| crystal | symmetry | case | theory | ΔM_tot per vacancy [μB] |
|---|---|---|---|---|
| Ba4AsTe2Br | Cmmm | neutral bromine vacancy | r2SCAN+rVV10 | 1 |
| La4GaTe3 | P2/c | neutral Te vacancy | r2SCAN+rVV10 | 0.00 |
| LaPt3Be2 | P6/mmm | neutral platinum vacancy | GGA-PBEsol | 0.00 |
| Al38VN39 | P31m | neutral nitrogen vacancy | r²SCAN | 1 |
| TlBi4In6AlS18 | Pm | neutral sulfur vacancy | HSE06+D3 | 0.00 |
| Cu2CdGeTe2Se2 | C2 | neutral cadmium vacancy | r2SCAN+rVV10 | 0.00 |
| Sn5O(AsO4)6 | R-3 | neutral oxygen vacancy | r²SCAN | 0.00 |
| Mo5N6 | P63/mcm | neutral N vacancy | r²SCAN | 0.00 |
| Lu14Si14O47 | Cm | neutral silicon vacancy | r²SCAN | 0.00 |
| NaCa3SiS3 | Pban | neutral sulfur vacancy | r²SCAN | 0.00 |
| Ti4Mo5Al23 | P4/mmm | neutral Mo vacancy | r²SCAN | 0.39 |
| MgZn4Al10O20 | R3m | neutral oxygen vacancy | r²SCAN | 0.00 |
| HfTaN3 | Ibca | neutral N vacancy | r²SCAN | 0.00 |
| TaPtAl | P6_3/mmc | neutral aluminum vacancy | r²SCAN | 0.00 |
| Mn2TiO6 | P4_2/mnm | neutral oxygen vacancy | r2SCAN+U | 0.00 |
| In2Al(BO3)3 | P-3c1 | neutral oxygen vacancy | HSE | 0.00 |
| AcCdAsSe | Pmmn | neutral selenium vacancy | r2SCAN+rVV10 | 0.00 |
| Ag2S3 | Fdd2 | neutral Ag vacancy | r2SCAN+rVV10 | 0.00 |
| Al2TiV3O8 | R-3m | neutral oxygen vacancy | r²SCAN | 0.84 |
| Zn20W6ON24Te | P3 | neutral zinc vacancy | r²SCAN | 0.00 |
| Li2Al2W3TeO16 | Cmm2 | neutral oxygen vacancy | r²SCAN | 0.00 |
| BiHfTaO6 | P312 | neutral oxygen vacancy | r²SCAN | 0.00 |
| YIn2(BO3)3 | C2/c | neutral oxygen vacancy | HSE | 0.00 |
| Tl16La7UCl40 | Cm | neutral Cl vacancy | r2SCAN+rVV10 | 1 |
| Ac2Si2S7 | P-1 | neutral silicon vacancy | r²SCAN | 0.00 |
| Sc4Ag2GaAl | P4/mmm | neutral gallium vacancy | r²SCAN | 0.00 |
| Hf2Sn | P6_3/mmc | neutral hafnium vacancy | r²SCAN | 0.00 |
| Hf5CuAu3 | I4mm | neutral Cu vacancy | r²SCAN | 0.07 |
| VWGaB2 | Pmmn | neutral Ga vacancy | r²SCAN | 0.00 |
| Mn2MoN3 | P6_3/mmc | neutral nitrogen vacancy | r²SCAN | 0.37 |
| In2Ti2Mo2N3 | R-3m | neutral indium vacancy | r²SCAN | 0.00 |
| La2TiVO6 | P2_1/c | neutral oxygen vacancy | r²SCAN | 0.00 |